Calculated properties

Nb<sub>3</sub>C (Pmmn), Si<sub>i</sub> center; DFT-r2SCAN; ΔM<sub>tot</sub> of the cell on adding one Si atom 0.00 Bohr magnetons
Ti8C3N2 (C2/m), interstitial Si; DFT-r2SCAN; ΔM<sub>tot</sub> of the cell on adding one Si atom 0.00 Bohr magnetons
WCo<sub>7</sub> (P-6m2), Si<sub>i</sub> center; DFT-r2SCAN; ΔM<sub>tot</sub> of the cell on adding one Si atom 9.44 Bohr magnetons
V<sub>3</sub>Ga<sub>2</sub>C (P4<sub>1</sub>32), Si<sub>i</sub> center; DFT-r2SCAN; ΔM<sub>tot</sub> of the cell on adding one Si atom 0.00 Bohr magnetons